Simulation summary

## monoclinic HfO2, complex of indium at the hafnium position and an interstitial hydrogen atom, charge +1, spin 1/2, about C1 symmetry, nucleus: Hf with 7 O at 2.05 to 2.27 Å, 2.11 Å from the atom with the most spin
hybrid DFT (HSE06) results
remark: the isotropic part lacks core polarization
¹⁷⁷Hf A-tensor eigenvalue of smallest magnitude: -15.1 MHz
¹⁷⁷Hf HFC principal value Aii (second largest in magnitude): -15.7 MHz
¹⁷⁷Hf HFC principal value Aii (greatest in magnitude): -17.4 MHz